Ge on In's site near the interface of amorphous Al2O3 on bixbyite In2O3(001), 3.7 Å into the bixbyite In2O3 from interface 1 by HISS (remark: one site in one model; shallow levels aren't counted) => thermodynamically stable charge state for all Fermi levels in the gap of bixbyite In2O3 1 e